Within DFT (PBEsol), Fe substituting for Ga (next to 2 As and 2 Sb) in Ga3As2Sb in Imm2 (6.67% Fe) (remark: doubtful: the moment doesn't fit the electron count, so bands are partly filled on this k-mesh) is found to have a net μ_spin per cell of 3.1 Bohr magnetons and a largest atomic spin magnetic moment of 2.468 Bohr magnetons.